Simulation summary

Compound	Space group	Case	experiment	Theory	Remark	Computed band gap [eV]
MoSTe	R3m	+2.4% biaxial strain in the (0001) plane	-	HSEsol	-	0.68
zinc blende GaAs	-	-	band gap 1.35 eV (direct)	HSEsol	-	0.92
HfWO$_{5}$	I4mm	-	-	PW91	-	1.45
ordered Hg$_{0.25}$Zn$_{0.75}$Te	Amm2	-1% uniaxial strain along [010]	-	HSE06@PBE	-	1.47
CuAu-I ordered In$_{0.5}$Ga$_{0.5}$As	-	-	In0.5Ga0.5As (alloy, F-43m): band gap 0.81 eV	SCAN	doubtful: so small a gap may close between the k-points	0.09
Ca2SrSnF8	P4mm	-	-	HSE06@PBE	-	4.71
Pb$_{2}$ZrTiO$_{6}$	Pmm2	-	-	HSE06	-	3.60
NaAuBr2	R-3m	at 1 GPa	-	WC	-	0.87
GaScO$_{3}$	R3m	-	-	RPBE	-	1.86
layered CoLiO₂	-	-	-	HSEsol	-	4.11
ordered MoSe$_{0.5}$Te$_{1.5}$	P3m1	-0.8% uniaxial strain along [0001]	-	PBE0	-	1.64
ordered Hf$_{0.25}$Ti$_{0.75}$O$_{2}$	Immm	+1% uniaxial strain along [010]	-	PBE	-	1.99
Sn$_{2}$Si$_{4}$C$_{3}$Ge$_{3}$	P3m1	+3.6% biaxial strain in the (0001) plane, other dimensions held	-	LDA	-	0.00
AuInI$_{4}$	C2/m	-	-	LDA	doubtful: the gap is so narrow that the bands may be crossed or inverted	0.03
rutile MgF$_{2}$	-	-1.5% uniaxial strain along [100]	unstrained MgF2 (P42/mnm): band gap 12.2 eV	HSE06@PBE	-	9.37
NbVN$_{2}$	P$\bar{6}$	+1.5% biaxial strain in the (0001) plane	-	r2SCAN	-	0.00